We ran r2SCAN on a Si dangling bond (backed by three N) with As in place of the Si near the interface of Si3N4 on the polar faces of GaN (5.1 Å into the amorphous Si3N4 from interface 2, the N face, (000-1), of GaN against Si3N4) (remark: one site in one model; not checked against measurements) and found that its passivation reaction energy (negative if exothermic) exchanging atoms with grey As and Si (Fermi level at mid-gap of GaN) is 1.02 eV.